DFT results

| Crystal | Symmetry | Case | Method | Remark | Result |
|---|---|---|---|---|---|
| FeH$_2$Ti$_2$ | I4/mmm, tetragonal | - | SevenNet-l3i5 (machine-learned potential) | - | lowest optical-branch frequency at the BZ center (negative for an imaginary mode) 132.6 cm⁻¹ |
| Pb2HgSe2Te | P-3m1 | - | LDA | - | lowest optical-branch frequency at the BZ center (negative for an imaginary mode) 37.81 cm⁻¹ |
| Mg$_3$Ni$_2$Rh | P4/mmm, tetragonal | - | PBEsol | - | lowest optical-branch frequency at the BZ center (negative for an imaginary mode) 119.4 cm⁻¹ |
| IrMo | P4/mmm, tetragonal | - | vdW-DF2 | - | lowest optical-branch frequency at the BZ center (negative for an imaginary mode) 114.9 cm⁻¹ |
| Au5Ag | Cmmm | +1% uniaxial strain along [010] | PBEsol | - | lowest optical-branch frequency at the BZ center (negative for an imaginary mode) 64.78 cm⁻¹ |
| BY$_2$ | R$\bar{3}$m, rhombohedral | - | r2SCAN | - | lowest optical-branch frequency at the BZ center (negative for an imaginary mode) 116.6 cm⁻¹ |
| CN$_4$Nb$_3$Ti$_2$ | P$\bar{6}$m2, hexagonal | - | PBEsol | - | lowest optical-branch frequency at the BZ center (negative for an imaginary mode) 85.58 cm⁻¹; e-ph resistivity at room temperature (I ∥ ab) 85.52 μΩ-cm; c-axis resistivity due to electron-phonon scattering at room temperature 161.6 μΩ-cm; total EPC strength λ 0.891; mean free path of electrons at room temperature 3.115 nm |
| A15 AuV$_3$ | - | - | MACE-MPA-0 (machine-learned potential) | - | lowest optical-branch frequency at the BZ center (negative for an imaginary mode) 72.66 cm⁻¹ |
| Cd$_4$S$_2$Te$_3$Zn | R3m, rhombohedral | - | PET-MAD-S 1.6 (machine-learned potential) | - | lowest optical-branch frequency at the BZ center (negative for an imaginary mode) 22.63 cm⁻¹; lattice thermal conductivity at room temperature, averaged over x, y and z 2.909 W m-1 K-1; lattice thermal conductivity κ$_⊥$ (normal to c) at room temperature 3.318 W m-1 K-1; average lattice thermal conductivity of the isotopically pure crystal at room temperature 2.951 W m-1 K-1 |
| O$_5$SW$_2$ | P4mm, tetragonal | (110) plane strained biaxially by +1% | r2SCAN | doubtful: two programs disagree under PBEsol | lowest optical-branch frequency at the BZ center (negative for an imaginary mode) -79.20 cm⁻¹ |
| Bi$_2$CoO$_6$ | P$\bar{3}$1m, trigonal | - | r2SCAN | - | lowest optical-branch frequency at the BZ center (negative for an imaginary mode) 27.22 cm⁻¹ |
| AlMo$_4$W$_3$ | Pmmm, orthorhombic | - | PBEsol | - | lowest optical-branch frequency at the BZ center (negative for an imaginary mode) 89.76 cm⁻¹; total EPC strength λ 0.527; mean free path of electrons at room temperature 4.301 nm |
| AgF$_6$V | C2/m, monoclinic | - | PBEsol | doubtful | lowest optical-branch frequency at the BZ center (negative for an imaginary mode) -34.87 cm⁻¹; average high-frequency dielectric constant 4.499; n$_{avg}$ (long-wavelength limit, mean over directions) 2.121 |
| BrH$_2$I$_3$Tl$_2$ | Fmm2, orthorhombic | (001) plane strained biaxially by +0.5% | HISS | - | lowest optical-branch frequency at the BZ center (negative for an imaginary mode) -53.12 cm⁻¹ |
| MgPb$_3$Se$_4$ | P4/mmm, tetragonal | - | PBEsol | - | lowest optical-branch frequency at the BZ center (negative for an imaginary mode) -71.43 cm⁻¹ |
| Cd$_4$CuRh | I422, tetragonal | - | PBEsol | - | lowest optical-branch frequency at the BZ center (negative for an imaginary mode) 66.64 cm⁻¹ |
| SrZnO$_2$ (strontium zincate) | Pnma, orthorhombic | under 8 GPa pressure | r2SCAN | - | lowest optical-branch frequency at the BZ center (negative for an imaginary mode) 35.54 cm⁻¹ |
| CdS$_3$Te$_2$Zn$_4$ | R3m, rhombohedral | (11$\bar{2}$0) plane strained biaxially by -0.75% | r2SCAN | - | lowest optical-branch frequency at the BZ center (negative for an imaginary mode) 27.56 cm⁻¹ |
| K2NiF4-type calcium orthosilicate | I4/mmm, tetragonal | (100) plane strained biaxially by -1% | PET-OMat-S (machine-learned potential) | - | lowest optical-branch frequency at the BZ center (negative for an imaginary mode) 194.3 cm⁻¹ |
| Ca$_2$N$_4$SnZr | P2/m, monoclinic | under 2 GPa pressure | r2SCAN | - | lowest optical-branch frequency at the BZ center (negative for an imaginary mode) 96.07 cm⁻¹ |
| CaAl$_2$S$_4$ (calcium thioaluminate) | I422, tetragonal | - | HISS | - | lowest optical-branch frequency at the BZ center (negative for an imaginary mode) 68.04 cm⁻¹ |
| Ga$_2$GeMgN$_4$ | I$\bar{4}$2m, tetragonal | - | r2SCAN | - | lowest optical-branch frequency at the BZ center (negative for an imaginary mode) 208.1 cm⁻¹; lattice thermal conductivity at room temperature, averaged over x, y and z 86.42 W m-1 K-1; lattice thermal conductivity κ$_⊥$ (normal to c) at room temperature 86.63 W m-1 K-1; κ$_L$,c(300 K) 86.01 W m-1 K-1; average lattice thermal conductivity of the isotopically pure crystal at room temperature 94.19 W m-1 K-1 |
| In2GaAlP3As | Cm | - | r2SCAN | - | lowest optical-branch frequency at the BZ center (negative for an imaginary mode) 67.66 cm⁻¹ |
| HfNSc | P$\bar{6}$m2, hexagonal | - | HSE06 | - | lowest optical-branch frequency at the BZ center (negative for an imaginary mode) 52.35 cm⁻¹ |
| 3R-tantalum(IV) selenide | - | - | HSE06+D3(BJ) | - | lowest optical-branch frequency at the BZ center (negative for an imaginary mode) 150.9 cm⁻¹ |
| IrSe$_4$Sn | C2/m, monoclinic | (100) plane strained biaxially by -1.6% | r2SCAN+D3(BJ) | - | lowest optical-branch frequency at the BZ center (negative for an imaginary mode) 62.93 cm⁻¹ |
| BaMn$_2$Sb$_2$ | I4/mmm, tetragonal | - | MACE-MPA-0 (machine-learned potential) | not the ground state | lowest optical-branch frequency at the BZ center (negative for an imaginary mode) 51.70 cm⁻¹ |
| Be$_3$HgTe$_4$ | P$\bar{4}$3m, cubic | +3% (110) biaxial strain, out-of-plane dimension fixed | LDA | - | lowest optical-branch frequency at the BZ center (negative for an imaginary mode) 53.62 cm⁻¹ |
| Cs$_2$Pd$_2$PtSe$_4$ | Fmmm, orthorhombic | (010) plane strained biaxially by -1.5% | PBEsol | - | lowest optical-branch frequency at the BZ center (negative for an imaginary mode) 44.01 cm⁻¹ |
| KNaLi2Se2 | P4mm | - | PBEsol | - | lowest optical-branch frequency at the BZ center (negative for an imaginary mode) 91.84 cm⁻¹; average high-frequency dielectric constant 4.391; n$_{avg}$ (long-wavelength limit, mean over directions) 2.095; optical birefringence (extraordinary minus ordinary) -0.034 |
| Rb2KInBr4 | P2/m | +2% uniaxial strain along [001] | r2SCAN | - | lowest optical-branch frequency at the BZ center (negative for an imaginary mode) 25.28 cm⁻¹; average high-frequency dielectric constant 2.927; n$_{avg}$ (long-wavelength limit, mean over directions) 1.711 |
| Al$_3$AsN$_2$ | P3m1, trigonal | - | SevenNet-l3i5 (machine-learned potential) | doubtful: it relaxed to a cell whose proportions differ from the given one's by over 8% | lowest optical-branch frequency at the BZ center (negative for an imaginary mode) 30.34 cm⁻¹ |